DFT results

Hg2SeTe [Pmn21], at the lattice parameters of Cd2SeTe by MN12-SX => calculated band gap E_g 0.00 eV
WTiMoS6 [P3m1] by rVV10 => enthalpy of formation -1.04 eV atom⁻¹
SrH4O2BrCl [Cm] by GGA-PBEsol => lowest zone-centre optic mode frequency (negative when imaginary) 30.95 cm^-1
ZnHgS2 [Pna21], (001)-plane biaxial strain: -1% by GGA-PBEsol => cell volume per atom 21.7 Å^3/atom
FeMn3Hf2 [R-3m], under uniaxial strain of -1% in the [0001] direction by GGA-PBEsol => length of lattice vector a 4.840 Å, c lattice constant 11.98 Å, density 11.84 g/cm3, mean nearest-neighbour distance 2.563 Å, shortest Mn–X distance (X in the first shell) 2.420 Å, first-shell Mn bond distance (max.) 2.437 Å
alpha-SrSiO3 [C2/c], +2.4% biaxial strain in the (001) plane by r²SCAN+D3(BJ) => calculated band gap E_g 5.18 eV
RhIrTiMg [F-43m] by BEEF-vdW => electronic density of states near the Fermi level (within about 0.2 eV) 0.165 states/eV per atom, mean Fermi velocity ⟨v_F⟩ 3.799 10⁵ m/s, Hill shear modulus 89.24 GPa, VRH-averaged elastic modulus E 228.3 GPa, second-order elastic constant C11 285.4 GPa, second-order elastic constant C12 115.5 GPa
Ga2TaTi3N2 [P3m1] by MACE-MPA-0 (machine-learned potential) (remark: without LO-TO splitting) => highest phonon wavenumber at q = 0 (without LO–TO splitting) 504 cm^-1
K2RbH2F [I4/mmm], +1.5% biaxial strain in (001), no Poisson relaxation by DFT-LDA => calculated band gap E_g 3.34 eV
Al2S2Se [Cc], at the lattice parameters of Ga2S2Se by HISS+SOC => calculated band gap E_g 4.51 eV
Pd2RuMg [P4/mmm] by r²SCAN => density 9.473 g/cm3, mean nearest-neighbour distance 2.753 Å, length of lattice vector a 3.910 Å, c lattice constant 3.878 Å, avg. NN distance at the Ru site (12 neighbors) 2.757 Å
V2TaN3 [P4/mmm], at the lattice parameters of TaNb2N3 by r²SCAN (remark: doubtful; without LO-TO splitting) => highest phonon wavenumber at q = 0 (without LO–TO splitting) 499 cm^-1
InGa2AsBi2 [I-4m2], on the lattice of InGa2AsSb2 by GGA-PBEsol => electronic density of states near the Fermi level (within about 0.2 eV) 0.096 states/eV per atom
Cs3HF2 [P-3m1] by HSE (remark: doubtful: it includes the strain energy of another functional's geometry) => enthalpy of formation -1.86 eV atom⁻¹
AlTi3C [Pm-3m], under uniaxial strain of +0.75% in the [110] direction by r²SCAN (remark: without LO-TO splitting) => highest phonon wavenumber at q = 0 (without LO–TO splitting) 695 cm^-1
rhombohedral GeTe, under uniaxial strain of +2% in the [11-20] direction by MS0 => elastic strain energy 2.878 meV atom⁻¹, stress along the uniaxial loading direction (positive for tension) 1.736 GPa